MoW3C4 (Imm2, no. 44) by MACE-MPA-0 (machine-learned potential) (remark: without LO-TO splitting) -> highest optical phonon frequency at Γ 660 1/cm
MoHfCN (P3m1, no. 156) by MACE-MPA-0 (machine-learned potential) (remark: without LO-TO splitting) -> highest optical phonon frequency at Γ 484 1/cm
GaInAl2O6 (P-3m1, no. 164) by SevenNet-l3i5 (machine-learned potential) (remark: without LO-TO splitting) -> highest optical phonon frequency at Γ 694 1/cm
GaScN2 (P3m1, no. 156) by DFT (PBEsol) (remark: without LO-TO splitting) -> highest optical phonon frequency at Γ 618 1/cm
AlMoTiC (P-3m1, no. 164), +3% (0001) biaxial strain, out-of-plane dimension fixed by DFT (PBEsol) (remark: without LO-TO splitting) -> highest optical phonon frequency at Γ 616 1/cm
rock-salt strontium telluride, +2.4% [001] uniaxial strain by DFT (PBE) (remark: without LO-TO splitting) -> highest optical phonon frequency at Γ 114 1/cm
Sc3YGaN5 (Cm) by PET-OMat-S (machine-learned potential) (remark: without LO-TO splitting) -> highest optical phonon frequency at Γ 598 1/cm
BiSbS3 (R3m, no. 160), at the lattice parameters of BiSbSe3 by PBE+D3(BJ) (remark: without LO-TO splitting) -> highest optical phonon frequency at Γ 248 1/cm
Ga3P2As (P3m1, no. 156) by DFT (r2SCAN) (remark: without LO-TO splitting) -> highest optical phonon frequency at Γ 374 1/cm
MoW (Cmmm, no. 65) by DFT (r2SCAN) (remark: without LO-TO splitting) -> highest optical phonon frequency at Γ 251 1/cm
HgZnS2 (P3m1, no. 156) by DFT (PBE) (remark: without LO-TO splitting) -> highest optical phonon frequency at Γ 307 1/cm
IrAl (Pm-3m), on the lattice of NiAl by DFT (r2SCAN) (remark: without LO-TO splitting) -> highest optical phonon frequency at Γ 392 1/cm